Simulation summary

1. CaFeOSe (P2_1): DFT-PBEsol (remark: doubtful) hole mass (harmonic mean over directions) 3.566 m_e
2. Bi3SbIn4O12 (Pm): DFT-r2SCAN (remark: doubtful) hole mass (harmonic mean over directions) 3.004 m_e
3. SrHN (I4mm): DFT-PBEsol hole mass (harmonic mean over directions) 0.793 m_e, shear modulus (Hill average) 24.84 GPa, Young's modulus (Hill average) 65.72 GPa, elastic constant C11 132.5 GPa, elastic constant C12 28.07 GPa
4. MgHgZn2S4 (R3m): DFT-PBEsol hole mass (harmonic mean over directions) 0.398 m_e, shear modulus (Hill average) 23.14 GPa, Young's modulus (Hill average) 62.21 GPa, elastic constant C11 100.8 GPa, elastic constant C12 48.21 GPa
5. Cd2HgZnTeSe2S (Pm): r²SCAN+D3(BJ)+SOC (remark: doubtful) hole mass (harmonic mean over directions) 0.162 m_e
6. BeCu2BrCl3 (Cm): BEEF-vdW hole mass (harmonic mean over directions) 2.355 m_e, energy of mixing from BeCu2Cl4 and BeCu2Br4 in the I-42m structure 2.148 meV/atom
7. K4CdAs2 (R-3m): DFT-PBEsol hole mass (harmonic mean over directions) 1.876 m_e, shear modulus (Hill average) 7.82 GPa, Young's modulus (Hill average) 20.16 GPa, elastic constant C11 28.68 GPa, elastic constant C12 9.34 GPa
8. Ti2N2O (Cmc21): DFT-HSE06 (remark: doubtful) hole mass (harmonic mean over directions) 1.884 m_e
9. ordered Sr0.8Ca0.2S (I4/mmm): DFT-PBEsol hole mass (harmonic mean over directions) 0.500 m_e, shear modulus (Hill average) 35.59 GPa, Young's modulus (Hill average) 87.68 GPa, elastic constant C11 99.13 GPa, elastic constant C12 44.94 GPa
10. SrMg2H6 (P-31m): vdW-DF-C09 (remark: doubtful) hole mass (harmonic mean over directions) 0.860 m_e
11. Pb2HfO4 (P4_2/mbc): DFT-PBEsol hole mass (harmonic mean over directions) 0.924 m_e, elastic constant C11 54.23 GPa, elastic constant C12 54.20 GPa, elastic constant C13 26.48 GPa, elastic constant C33 155.0 GPa
12. ScGaY2N4 (Cmmm): DFT-r2SCAN hole mass (harmonic mean over directions) 0.365 m_e